DFT results

Formula, Symmetry, Case, Functional, CBM effective mass [m₀]
ordered AlAs0.25P0.75, P-43m, -, PW91+SOC, 0.30
Hf2 S6 Sn1, C2/m, "sheet, number of layers: 2", optB88-vdW, 0.51
TlSrI3, Cmcm, -, DFT-r2SCAN, 0.52
ordered GaS0.25Se0.75, Cm, -, r²SCAN+D3(BJ), 0.22